Within rSCAN, Al3PAs2 (space group Cmc2_1) (under uniaxial strain of +3% in the [010] direction, other dimensions fixed) is found to have a hole mass (harmonic mean over directions) of 0.359 m_e, an energy relative to the unstrained cell of 8.855 meV/atom and a uniaxial stress, positive in tension of 4.230 GPa.